Computed values

r2SCAN+rVV10 predicts that the band of the Si-O stretch of OH bonded to Si (mixed with the bend of OH bonded to Si; one mode per cell) at the reacting site after the step O-Hf(OMe)3* → O-HfH(OMe)2* + H2C=O (earlier: Hf(OMe)4 monomer binds at O-H and loses OMe as MeOH) on α-cristobalite SiO2(101) slab bearing 4.9 single silanols (≡Si-OH) per square nanometer of surface (lateral cell size 1.6 nm²) (remark: the product may have lower forms) has a mean bond length ⟨r⟩ of the stretching bonds of 1.614 Å, a bond-parallel Cartesian force constant k∥ between the two bonded atoms of 28.1 eV/Å² and a contribution of the assigned motion to the band of 45 %.
LAK ΔSCF on r2SCAN geometries predicts that a Ga atom (with a share of the trapped electrons; neighbours O at 1.85, 1.90, 1.98 and 2.34 Å; nearest metal Ga at 2.39 Å; 4.15 Å from the defect) at interstitial H (charge -1; as a hydroxyl; nearest metals Ga at 2.4 Å, Zn at 2.5 Å, Zn at 2.5 Å, Ga at 2.6 Å and Ga at 2.7 Å) in amorphous GaZnO_x (Ga/Zn = 5/1) (remark: not checked against measurements; a learned potential made the glass; metals trap two of the electrons; includes a lasting rearrangement of the glass; without the cell's charged background, about 0.2 eV higher per unit of positive charge) has an EB(Ga 2p) − ⟨EB(Ga 2p, defect-free film)⟩ of -0.48 eV.
rev-vdW-DF2 predicts that the band of the C-C stretch of CH3 bonded to C (the lower in wavenumber of 2 such; 2 modes per cell) at the reacting site before the step O-SiH2(NEt2)* + H2O → O-SiH2(OH)* + HNEt2 (earlier: SiH2(NEt2)2 binds at O-H and loses NEt2 as HNEt2) on OH-terminated amorphous InGaZnO4 (6.9 OH nm⁻²) (lateral cell size 1.2 nm²) (remark: not checked against measurements; one small patch, and a learned potential made the glass) has a surface-normal component of the infrared intensity per cell of 19 km/mol.
ωB97M-V//r2SCAN+rVV10 gives Sn(NMe2)4 adsorbed on hydroxylated β-Ga2O3(010), with 5.8 terminal OH and 5.8 bridging OH per nm² (associative (non-dissociative) adsorption at 0.73 nm⁻²) (remark: not checked against measurements) an E_slab+ads − E_slab − E_ads,free of -1.54 eV.
HSE predicts that B on C's site next to Cl on C's site in 4H-SiC [P63mc] (in its lowest form at each charge) (remark: not checked against measurements) has a lowest eigenvalue of the elastic dipole tensor in charge state +2, with the Fermi level at the VBM (positive for lattice expansion) of 14.5 eV, a middle principal elastic dipole moment at charge +2, Fermi level at VBM (sign convention: positive expands the crystal) of 25.1 eV and a maximum eigenvalue of the elastic dipole tensor Pij for q = +2 and EF = E_VBM (positive = expansive) of 25.6 eV.
HSE predicts that a Ti–O defect pair (Ti_Zr–O_i) in monoclinic zirconia [No. 14] (charge -1, spin 1/2, about C1 symmetry, nucleus: O with 1 O at 2.04 Å and 3 Zr at 2.09 to 2.22 Å, 2.04 Å from the atom with the most spin) (remark: this charge is never the stable one) has a p contribution to the site's PAW-sphere spin magnetisation of 0.342 electrons.
r2SCAN+rVV10 predicts that nitrogen-doped polar orthorhombic HfO2 (space group Pca2_1), N on 3.12% of anion sites, compensating V_O on 1.56% of O sites (in-plane lattice fixed to that of the (001)-oriented polar phase under 0% biaxial strain, own lowest-energy orientation, Hf32O61N2 supercell) (remark: not checked against measurements) has an energy referenced to the polar Pca21 film of 0.0 meV per formula unit.
transition-state theory with Eckart tunneling on CCSD(T)//ωB97X-D3(BJ) gives the vapor-phase conversion of BBr(CH3)2 and Al(CH3)3 into B(CH3)3 and Al(CH3)2Br by exchange of ligands (remark: not checked against measurements; overstated, as the saddle lies below the reactants; its basis overbinds saddles with such heavy atoms, so the barrier is probably too low) a log10 of the bimolecular rate constant in cm³/(molecule·s) at 100 °C (high-pressure limit) of -13.4, a log10 of the bimolecular rate constant in cm³/(molecule·s) at 200 °C (high-pressure limit) of -13.7, a log10 of the bimolecular rate constant in cm³/(molecule·s) at 300 °C (high-pressure limit) of -13.9 and a log10 of the bimolecular rate constant in cm³/(molecule·s) at 400 °C (high-pressure limit) of -14.0.
PBEsol + Landauer transport predicts that Mg at the Σ19 (331)[1-10] symmetric tilt grain boundary in fcc Al (substituting for Al, 1.15 solute atoms per nm²) (remark: the same calculation in r2SCAN missed its lab check on pure metals' clean boundaries; may not be converged) has an additional specific resistance due to the solute of 0.022 fΩ m², a resistance-area product of 0.361 fΩ m², an average reflection probability R of 34.4 % and a ballistic Landauer conductance per unit area of 0.9545 ×10¹⁵ S/m².
r²SCAN gives H_i in the interface region of Al2O3 on In-terminated InAs(001) (7.1 Å into the InAs from interface 1, the upper cation-terminated (001) face of InAs against Al2O3, bonded to 1 As at charge +1, bonded to 1 In at charge -1) (remark: one site in one model; its depth differs with its charge; the same calculation in HSE06 missed its lab check) an effective Hubbard correlation energy U of the defect at charge 0 of -0.81 eV.
RPBE gives Mo diffusion along the coincident-site Rh(111)/SiO2(0001) heterointerface (O-terminated α-quartz SiO2) (lattices matched 13:4 by surface cells, in-plane rotation 13.9°, SiO2 lattice strained to fit by -1.5% and -1.5%) (remark: the same calculation in r2SCAN missed its lab check; an idealized interface; metastable, as the host can rebuild around the defect; not relaxed in its magnetic state) a ΔE_int for Mo (interstitial or interstitialcy, relative to the most stable Mo state there) of 1.34 eV.
r2SCAN on HSE06 geometries gives a C–O defect pair (C_N–O_N) in boron nitride (BN) [No. 216] (charge +1, spin 1/2, about C1 symmetry, nucleus: N with 4 B at 1.54 to 1.59 Å, 2.6 Å from the atom with the most spin) a ¹⁴N quadrupole coupling constant e²qQ/h of 0.46 MHz and a spin density integrated over the atom's Voronoi cell of 0.051 electrons.
HSE06 on r2SCAN geometries predicts that the recoil ejection of Cl from the surface of (100)-oriented Si0.5Ge0.5 (2×1 reconstruction, starting termination of one H per dimer atom, subsequent HCl uptake of 3.3 nm⁻²) (chlorine at the very top of the slab, attached through 1 Cl–Si bond, recoiling perpendicularly outward, 0 K, 1.22 nm² cell) (remark: not checked against measurements) has a neutral Cl removal energy at frozen geometry of 4.44 eV.
r²SCAN predicts that an O atom (bonded to 1 In and 2 Ga at 1.84 to 2.20 Å) in In-Ga-Zn oxide (amorphous, 1:4:1 metal atomic ratio) (pristine, quenched model 7) (remark: such values missed their lab check; a learned potential made the glass) has a ¹⁷O quadrupole coupling C_Q (eQV_zz/h) of 5.33 MHz and an asymmetry ηQ of the quadrupole coupling tensor of 0.30.
rev-vdW-DF2 predicts that the reaction Al(CH3)Cl2* → Al(CH3)Cl* + Cl* on Al/Co-terminated CoAl(110) precovered with 13.2 Al per nm² (0.91 nm² cell) (remark: this method missed its lab check on clean surfaces' barriers; the saddle has no imaginary mode on a rigid slab; a reactant or product has no intact minimum; further bonds break past the saddle) has an ETS relative to the gas-phase reactant of -1.81 eV.
GGA-PBEsol gives the band of the antisymmetric deformation of CH3 bonded to In (2 modes per cell) at the reacting site after the step InMe3 → InMe2* + Me* on bare Mo(110) (1.1 nm² cell) (remark: such values missed their lab check in r2SCAN+rVV10; the product may have lower forms) an intensity-weighted ⟨ν̃_harm⟩ of 1375 cm^-1.
HSEsol gives a Sc–Y defect pair (Sc_Al–Y_Al) in aluminum nitride (AlN) (most stable geometry for each charge state) (remark: the pair may not be bound; not checked against measurements) a lowest eigenvalue of the elastic dipole tensor in charge state +1, with the Fermi level at the VBM (positive for lattice expansion) of 22.4 eV, a middle principal elastic dipole moment at charge +1, Fermi level at VBM (sign convention: positive expands the crystal) of 24.9 eV and a maximum eigenvalue of the elastic dipole tensor Pij for q = +1 and EF = E_VBM (positive = expansive) of 27.3 eV.
GGA-PBEsol gives Ga/Lu co-doped rocksalt AlN with 8.33% Ga and 8.33% Lu on the cation sites (cell and ions relaxed to zero stress, single Al40Ga4Lu4N48 SQS cell) (remark: not checked against measurements) a unit-cell parameter a of 4.136 Å.
r²SCAN gives an In atom (bonded to 6 O; 3.29 Å from the defect) at interstitial H (charge -1; as H on metal; nearest metals Zn at 1.7 Å, In at 2.0 Å, Zn at 2.5 Å, In at 3.1 Å and In at 3.3 Å) in amorphous InZnO_x (In/Zn = 2/1) (remark: such values missed their lab check, which had only other elements; a learned potential made the glass; usually not the lowest form at this charge; includes a lasting rearrangement of the glass) a ¹¹⁵In NQCC (C_Q) of -329 MHz and an asymmetry ηQ of the quadrupole coupling tensor of 0.40.
r²SCAN gives substitutional Hg on the Ga site (Hg_Ga) in CuAu-I ordered GaInAs2 (In and Ga in alternate (001) planes (the real alloy is mostly random), charge -1, atom: Ga with 4 As at 2.42 to 2.49 Å, 4.2 Å from the defect) a ground-state Bader charge of Ga of 0.68 e and a change in Ga Bader charge relative to the perfect crystal of 0.00 e.
PBE0-D3(BJ)//ωB97X-D3(BJ) gives the gas-phase ion-pair formation e⁻ + As(NEt2)2(OH) → As(NEt2)(OH)⁻ + NEt2⁺ (rearranged) + e⁻ (remark: not checked against measurements) a thermochemical reaction threshold ΔE(0 K) of 6.74 eV.
HSE06-D3(BJ)//r2SCAN+rVV10 gives the reaction PH2* + H* → PH* + H2(g) (elimination from an adsorbed fragment; the group's H leaves with the other site's H) at the two atoms of one dimer (Ge-PH2 and Ge-H) on otherwise H-saturated Ge(001)(2×1) (2.56 nm² slab cell) (remark: not checked against measurements) a barrier height of 2.13 eV and an overall kinetic barrier for reaction and desorption (largest cumulative climb between any state and a later one) of 2.13 eV.
r2SCAN with a full core hole predicts that an O atom (of a hydroxyl; neighbours In at 2.23 Å (which has 5 O), In at 2.23 Å (5 O), In at 2.27 Å (6 O); H at 0.988 Å; 0.99 Å from the defect) at interstitial H (charge +1; as a hydroxyl; nearest metals In at 2.6 Å, In at 2.8 Å, In at 2.9 Å, In at 2.9 Å and In at 3.1 Å) in amorphous InZnO_x (In/Zn = 5/1) (smeared by 1 eV, energy axis anchored to the peak position measured for ZnO) (remark: such values missed their lab check; a learned potential made the glass) has a rising-edge energy at 0.25 Mb in the O K-edge absorption spectrum of 533.42 eV, a normalized first moment of the O K-edge XAS spectrum over 528–548 eV of 539.32 eV, an O K-edge XANES peak energy (peak 1 of 2) of 537.5 eV and a photon energy of O K-edge absorption peak 2 of 2 of 545.6 eV.
harmonic transition-state theory on rev-vdW-DF2 gives Ni(CH2CHCH2)2* dissociation into Ni(CH2CHCH2)(CH2CHCH)* and H* on Si-terminated NiSi2(111) with 7.8 preadsorbed Cl atoms per nm² (simulation cell of 1.15 nm² in the surface plane) (remark: this method missed its lab check on clean surfaces' barriers; the surface itself rearranges; the layer rearranges into a higher form than its reference, and a lower one may exist; may be too fast, as any rise to the separated fragments isn't counted) a log10(reaction probability per collision from the gas) at 300 °C, site blocking by the layer ignored of -17.5.
r²SCAN gives La diffusing by the vacancy mechanism in rhodium silicide (RhSi) [No. 62] (Si-site species + V_Si pair, cell setting with b < a < c) a QTAIM (Bader) net atomic charge of La at the saddle point of 1.28 e, a μ(La) at the transition state of 0 μ_B, a relaxation volume at the saddle point of 16.5 Å3, a shortest La–Rh separation in the transition-state geometry of 2.51 Å and a shortest La–Si separation in the transition-state geometry of 2.90 Å.
r2SCAN+rVV10 predicts that polar orthorhombic (Pca21) HfO2 with Gd on 6.25% of the cation sites and compensating vacancies on 1.56% of the O sites (clamped to the polar phase's (001) plane at +1% biaxial strain, in its own lowest orientation, one quasi-random Hf30Gd2O63 cell) (remark: not checked against measurements) has a smallest pseudocubic lattice constant of 5.014 Å, a middle pseudocubic lattice parameter of 5.087 Å and a longest pseudocubic axis of 5.303 Å.
r2SCAN+rVV10//rev-vdW-DF2 gives CH3CH2OH* dissociation to CH2CH2OH* + H* on PF3/Ir(111) with 2.9 PF3 species/nm² (simulation cell of 1.03 nm² in the surface plane) (remark: the same calculation in rev-vdW-DF2 missed its lab check on clean surfaces' barriers; any barrier to entering the layer is left out) an ETS relative to the gas-phase reactant of -0.44 eV.
LAK on r2SCAN geometries predicts that Ta-substituted In2O3 (Ia-3, 1.56% of In atoms replaced, dopant density 4.8×10²⁰ cm⁻³) (periodic supercell, dopant charge state q = 0, site next to 6 O, undoped r2SCAN cell parameters, site point group 2, SOC not included) (remark: not checked against measurements; another form is close in energy, and other methods may prefer it) has a center of the conduction-band Ta d level relative to the valence band edge of 4.48 eV, an energy above the valence band edge of the bottom of the conduction-band Ta d level of 4.12 eV, a highest energy of the Ta d manifold in the CB relative to the VB edge of 5.20 eV, a filling factor of the Ta d level inside the conduction band (CB) of 0.0 % and a percentage tantalum character of the resonant Ta d level in the conduction band of 49 %.
r2SCAN+rVV10 predicts that an N atom (bonded to N and C, and to Hf of the surface) of intact adsorbed benzotriazole on bare monoclinic HfO2(-111) (coverage 0.76 per nm²) (remark: at best metastable, as a reacted form is lower) has a d(N–N) of 1.31 Å, a N–C bond length of 1.37 Å, a N–Hf bond length to the surface of 2.45 Å and a vertical position with respect to the top non-H surface atom prior to adsorption of 0.9 Å.
r²SCAN predicts that Ni substituting for Si at the coherent interface of C54 TiSi2(001) with O-terminated α-quartz SiO2(0001) (most stable site, one solute atom per 0.59 nm², matched at 1:1 surface cells, rotated by 0.1°, SiO2 strained by -2.9% and -3.4%, with a the shortest axis and c the longest) (remark: an idealized interface, with no sites tried inside the SiO2) has a shortest Ni–O interatomic distance involving the solute of 1.86 Å, a shortest Ni–Si interatomic distance involving the solute of 2.16 Å, a shortest Ni–Ti interatomic distance involving the solute of 2.53 Å, a q_Bader of the Ni solute of -0.20 e and a Ni solute Voronoi volume of 13.5 Å3.
DD-r2SCAN predicts that a Pt–F defect pair (Pt_Si–F_i) in silicon (Si) (spin state with total moment 1 μB for defect charge 0 and 0 μB for defect charge -1, metastable form of the defect at charge -1) has an acceptor ionization energy (-1/0) of 0.98 eV and a transition level ε(-1/0) measured down from the CBM of 0.17 eV.
r²SCAN predicts that Ru substituting for Ni at the coincidence interface of NiAl(110) with Ru(0001) (on the most compressed Ni site, 1 solute/0.93 nm², 8:15 surface cells, twisted by 30°, Ru strained by -0.2% and -2.2% in plane) (remark: not checked against measurements; an idealized interface, with no sites tried inside the Ru) has an impurity segregation energy with respect to a substitutional lattice site in bulk NiAl (negative if bound) of -0.12 eV.